DFT results

formula  functional  shear modulus [GPa]  Young's modulus [GPa]
CsCl-type LiPd  DFT-r2SCAN  32  84